Simulation summary

Q: What does HSE06 with spin-orbit coupling where it matters, over all directions give for orthorhombic Ga7Hg4InO16 (Pmc21, no. 26)?
A: The m_e* is 0.38 mₑ.

Q: What does HSE06 with spin-orbit coupling where it matters give for tetragonal BiGaGe7O18 (P-421m, no. 113)?
A: The m_e* is 0.54 mₑ.

Task: estimate the HSE06 with spin-orbit coupling where it matters, over all directions result for rhombohedral BiInMgO6Zn (R3, no. 146).
Answer: m_e* 0.31 mₑ

Q: What does HSE06 with spin-orbit coupling where it matters, over all directions give for tetragonal ordered Hg0.5Cd0.5S (I-42d, no. 122)?
A: The m_e* is 0.13 mₑ.

Q: What does HSE06 with spin-orbit coupling where it matters, over all directions give for tetragonal Al2Hg5Te8 (I-4m2, no. 119)?
A: The m_e* is 0.10 mₑ.

Task: estimate the HSE06 with spin-orbit coupling where it matters result for orthorhombic Ge2O7Tl2 (Imma, no. 74).
Answer: m_e* 0.18 mₑ